Computed values

At the PBEsol level, the band of the Si-O stretch of OH bonded to Si (the higher in wavenumber of 2 such; 3 modes per cell) at the reacting site before the step O-H* + HfCl4 → O-HfCl3* + HCl on α-quartz SiO2(10-10) surface with 7.6 vicinal silanols/nm² (1.3 nm² surface cell) (remark: such values missed their lab check in r2SCAN+rVV10) shows an intensity-weighted harmonic frequency ΣI_iω_i/ΣI_i of 956 cm-1.

At the rev-vdW-DF2 level, the reaction AlH3(N(CH3)3)* → AlH2(N(CH3)3)* + H* on Al/Cu-terminated θ-CuAl2(101) (remark: the path may not begin at the reactant's pose; it probably has a faster way to split) shows a TS Al···H distance (bond cleavage) of 2.06 Å, an absolute value of the transition-state imaginary frequency, frozen slab of 295 cm-1, a net Bader charge of the adsorbate at the transition state of -0.47 e and a ΔE_ZPE‡ for the forward reaction of -0.06 eV.

At the r2SCAN level, Ar trapped at a vacancy of Ir in IrO2 [P42/mnm] (Ar next to 6 O) (remark: not checked against measurements) shows a ZPE-uncorrected E_bind(Ar_i–vacancy) with attraction taken as positive of 4.51 eV and a vacancy trapping energy of interstitial argon with zero-point correction (positive when trapping is favorable) of 4.53 eV.

According to r2SCAN, a Zn atom (bonded to 4 O; 3.79 Å from the defect) at interstitial H (charge -1; as H on metal; nearest metals Zn at 1.7 Å, Ga at 1.8 Å, Zn at 2.2 Å, Zn at 3.0 Å and Zn at 3.1 Å) in amorphous gallium zinc oxide with an atomic Ga:Zn ratio of 1:5 (remark: not checked against measurements; a learned potential made the glass; usually not the lowest form at this charge; without the cell's charged background, about 0.2 eV higher per unit of positive charge; with the core hole its sign may differ) has an initial-state chemical shift of the Zn 1s binding energy from its mean in the defect-free film of 0.13 eV and an initial-state Zn 1s core-level binding energy shift relative to the same atom in the defect-free structure of -0.07 eV.

At the r2SCAN molecular dynamics level, the recoil ejection of F from the surface of reconstructed m-HfO2(001) (initially bare) with 8.5 per nm² of O→2 F substitutions (outward normal impulse on the fluorine atom, bound to the surface via 3 hafnium neighbors and recessed 2.54 Å from the highest atom, 1.06 nm² simulation cell at 0 K) (remark: not checked against measurements) shows an outward kinetic energy of escaped fluorine (estimated, 16.88 eV recoil) of 0.03 eV.

At the RPBE ΔSCF on r2SCAN+rVV10 geometries level, a surface Ru atom (bonded to 4 H and 9 Ru, and to Si of the adsorbate; 0.3 Å above the adsorbate-free surface's top heavy atom; one of 2 alike) beside intact adsorbed SiH2(NEt2)2 on Ru(0001), with a full layer of H in fcc hollows (coverage 0.63 per nm²) (remark: its lab check passed, but had no case like this; at best metastable, as a reacted form is lower) shows a Ru 3d5/2 core-level binding energy (CLBE, Fermi-level reference, aligned to one measured peak) of 279.97 eV and an EB(Ru 3d5/2) − EB(substrate Ru 3d5/2) of -0.03 eV.

According to PBEsol, a single Ga adatom on Pt(111) (remark: the same calculation in r2SCAN+rVV10 missed its lab check on metal adatoms) has an adatom adsorption energy E_ads (gas-phase atom as zero, negative if bound) of -4.410 eV.

According to HSE06 on r2SCAN geometries, an O atom (bonded to 1 Ga and 2 Zn; 3.91 Å from the defect) at interstitial H (charge -1; as a hydroxyl; nearest metals Ga at 2.5 Å, Zn at 2.5 Å, Zn at 2.5 Å, Zn at 2.6 Å and Ga at 2.7 Å) in amorphous gallium zinc oxide with an atomic Ga:Zn ratio of 2:1 (remark: such values missed their lab check; a learned potential made the glass; metals trap two of the electrons; includes a lasting rearrangement of the glass; the sign means little, as η is near 1) has a nuclear quadrupole coupling constant C_Q of ¹⁷O of 4.55 MHz.

According to r2SCAN+rVV10//rev-vdW-DF2, conversion of the ring species cyclo[C(CH2CH2)CHCHCHCH]* to cyclo[C(CHCH2)CHCHCHCH]* with release of H* onto Al/Ru-terminated RuAl(110) (remark: not checked against measurements; the slab's lower magnetic state isn't used) has a ΔE of reaction with adsorbates at infinite separation of -0.78 eV.

At the HSE06 ΔSCF on r2SCAN+rVV10 geometries level, a surface In atom (bonded to 5 O, and to N of the adsorbate; 1.1 Å below the adsorbate-free surface's top heavy atom) beside the adsorbed product of the step O-Sn(NMe2)3* + H2O → O-Sn(NMe2)2(OH)* + HNMe2 (earlier: Sn(NMe2)4 binds at O-H and loses NMe2 as HNMe2) on hydroxylated (111) surface of bixbyite-type In2O3 with a bridging OH coverage of 3.4 nm⁻² (adsorbate coverage of 0.56 per nm²) (remark: its lab check passed, but had no case like this; its calibration, in a metal, may not carry over; the product may have lower forms) shows a BE(In 3d5/2) relative to E_vac of the surface prior to adsorption (single-line experimental calibration) of 448.36 eV.

At the DD-r2SCAN level, a nitrogen vacancy neighboring a titanium substitutional on silicon in β-N4Si3 (at the N site with 3 Si neighbors (average distance 1.73 Å), spin moment 0 μB in the +3 charge state and 1 μB in the +2 charge state, with the +2 charge state in a metastable structure) (remark: it has rearranged away from the named sites; one charge is never the lowest (negative U)) shows a (2+/3+) level relative to the valence band maximum of 1.65 eV and a (2+/3+) level's depth below the conduction band minimum of 5.30 eV.

According to r2SCAN ΔSCF, an O atom (neighbours Zn at 1.99 Å (which has 4 O), Zn at 2.02 Å (4 O), Zn at 2.02 Å (4 O), In at 2.21 Å (5 O); 2.44 Å from the defect) at an O vacancy (charge +2; the missing O was bonded to 2 In and 2 Zn; nearest metals Zn at 2.0 Å, In at 2.4 Å, Zn at 2.6 Å, In at 2.9 Å and Zn at 3.3 Å) in amorphous indium zinc oxide with an atomic In:Zn ratio of 1:5 (remark: not checked against measurements; a learned potential made the glass; without the cell's charged background, about 0.2 eV higher per unit of positive charge) has an O 1s core-level binding energy shift relative to the O average in the defect-free film of 0.19 eV.

At the ωB97M-V/SMD//B3LYP-D4 level, the aqueous cleavage of the Ge-O bond of Ge(GeH3)2(OH)-OGeH3 (a cluster model of germanium's native oxide) by acid hydrolysis with H3O⁺ (3 further explicit waters, etchant at 1 mol/L, associative path) (remark: this method missed its lab check; the change with temperature is unreliable) shows a ΔG‡ at 80 °C (maximum rise in G from the reactants or any prior minimum) of 42.1 kJ mol⁻¹, a log10 of the Eyring rate constant per bond (s⁻¹) at 80 °C and 1 M etchant of 6.6, a ΔG‡ at 160 °C (maximum rise in G from the reactants or any prior minimum) of 58.3 kJ mol⁻¹ and a log10 of the Eyring rate constant per bond (s⁻¹) at 160 °C and 1 M etchant of 5.9.

According to G0W0@ωB97X-D3(BJ)//ωB97X-D3(BJ), gaseous Ga(acac)2 (name: bis(acetylacetonato)gallium) (remark: not checked against measurements) has an ionisation energy of occupied level 31, counted from the highest, degenerate levels grouped of 17.2 eV, an ionisation energy of occupied level 32, counted from the highest, degenerate levels grouped of 17.5 eV, an ionisation energy of occupied level 33, counted from the highest, degenerate levels grouped of 18.3 eV, an ionisation energy of occupied level 34, counted from the highest, degenerate levels grouped of 18.7 eV, an ionisation energy of occupied level 35, counted from the highest, degenerate levels grouped of 19.4 eV and an ionisation energy of occupied level 36, counted from the highest, degenerate levels grouped of 20.2 eV.

At the HSE06 on r2SCAN geometries level, a Ga atom (bonded to 4 O; 3.96 Å from the defect) at an O vacancy (charge +2; the missing O was bonded to 3 Ga; nearest metals Ga at 1.7 Å, Ga at 2.0 Å, Ga at 2.8 Å, Ga at 3.3 Å and Ga at 3.3 Å) in amorphous-phase Ga2O3 (remark: such values missed their lab check; a learned potential made the glass; includes a lasting rearrangement of the glass; the sign means little, as η is near 1) shows a nuclear quadrupole coupling constant C_Q of ⁷¹Ga of 17.0 MHz.

At the PBE0-D3(BJ)//ωB97X-D3(BJ) level, the product complex of the gas-phase protolysis Pt(CH3)3Cp + N2H4 → Pt(NH2NH)(CH3)3 + CpH (singlet) (remark: not checked against measurements) shows a 298 K enthalpy referenced to the isolated reactants of 64.9 kJ mol⁻¹.

According to r2SCAN, an O atom (bonded to 1 Ga and 3 Zn; 3.13 Å from the defect) at an O vacancy holding one H (charge -1; as H on metal; the missing O was bonded to 2 Ga and 1 Zn; nearest metals Ga at 1.2 Å, Ga at 1.8 Å, Zn at 2.1 Å, Ga at 3.4 Å and Ga at 3.7 Å) in amorphous Ga-Zn oxide (Ga:Zn = 1:1) (remark: not checked against measurements; a learned potential made the glass; metals trap two of the electrons; without the cell's charged background, about 0.2 eV higher per unit of positive charge; with the core hole its sign may differ) has an initial-state chemical shift of the O 1s binding energy from its mean in the defect-free film of 0.20 eV and an initial-state O 1s core-level binding energy shift relative to the same atom in the defect-free structure of -0.34 eV.

According to r2SCAN, Sn substituting for Au at the Σ7 (321)[-111] symmetric tilt grain boundary in fcc Au (one Sn atom per 0.32 nm² of boundary, pulled along its normal at 0 K with the lateral lattice held, 44-site bicrystal 5.1 Å across at its narrowest with boundaries 12 Å apart) has a mean in-plane stress at the peak normal stress, tension positive of 7.5 GPa and a shear stress acting on the interface plane at the normal-stress maximum of 0.2 GPa.

At the ωB97M-V//ωB97X-D3(BJ) level, gaseous Ru(CH3C(O)CHC(CH2)O)(acac)2 (acac: acetylacetonate) shows a ground-state spin multiplicity of 3.

According to r2SCAN+rVV10, a free-standing (101) film of 5 cation layers cut from tetragonal (P42/nmc) Hf0.5Zr0.5O2 (indexed on a 3.6 × 3.6 × 5.2 Å cell, Hf and Zr in alternate planes, with 3 NH3 taken up on each face per 45 Å² cell) (remark: not checked against measurements; the bare film is only metastable; it may have no barrier to the lower form; only metastable) has an adsorption energy per NH3 relative to the bare film (negative if favorable) of -1.037 eV.

At the LAK on r2SCAN geometries level, an O atom (bonded to 1 In and 2 Ga; 3.63 Å from the defect) at interstitial H (charge +1; as a hydroxyl; nearest metals Ga at 2.3 Å, Ga at 2.6 Å, In at 2.7 Å, Ga at 2.8 Å and In at 3.0 Å) in amorphous multicomponent oxide with In, Ga and Zn cations in a mole ratio of 1:2:1 (remark: such values missed their lab check; a learned potential made the glass) shows a nuclear quadrupole coupling constant C_Q of ¹⁷O of 5.17 MHz.

According to HSE06 on r2SCAN geometries, an O atom (bonded to 3 Ga at 1.86 to 1.87 Å) in amorphous gallium zinc oxide with an atomic Ga:Zn ratio of 5:1 (melt-quench model no. 8, without defects) (remark: such values missed their lab check; a learned potential made the glass) has a nuclear quadrupole coupling constant C_Q of ¹⁷O of 5.44 MHz.

According to ωB97X-D3(BJ), gaseous TiH(vinyl)3⁻ (doublet, rearranged, anion of: hydridotrivinyltitanium) has a Hirshfeld charge of the titanium atom of 0.35 e and a net Hirshfeld spin population at the Ti site of 0.87.

At the HSE06-D3(BJ)//r2SCAN+rVV10 level, the reaction SiH4(g) → SiH3* + H* (dissociative adsorption) at the two atoms of one dimer (bare Si and bare Si) on otherwise H-covered 3C-SiC(001)-2×1 (1.52 nm² cell) (remark: r2SCAN+rVV10 missed its lab check on barriers) shows an activation barrier from the adsorbed state of 0.13 eV, an ETS relative to separated reactants of -0.58 eV, a reverse barrier of 2.77 eV and an overall energy barrier (largest rise from any state to a later one) of 0.13 eV.